{"compound": "HfF4(-111)", "system": "top Hf atom (originally bonded to 6 F) carrying 2 C2H5 (the surface has 2 F fewer), 1.78 nm² cell", "method": "r2SCAN+rVV10", "Hf Bader charge [e]": 2.60, "sum of the Bader charges of the ligands [e]": -0.98, "outward shift of the Hf atom [Å]": 0.02, "d_min(Hf–surface) [Å]": 2.07, "number of remaining Hf–surface bonds": 4}
{"compound": "glassy HfOF₂", "system": "top Hf atom (originally bonded to 6 F) carrying 3 I (the surface has 3 F fewer), 1.39 nm² supercell", "method": "r2SCAN+rVV10", "remark": "a state may be metastable; one site of one small amorphous model", "Hf Bader charge [e]": 2.48, "sum of the Bader charges of the ligands [e]": -1.52, "outward shift of the Hf atom [Å]": 0.62, "d_min(Hf–surface) [Å]": 2.04, "number of remaining Hf–surface bonds": 3}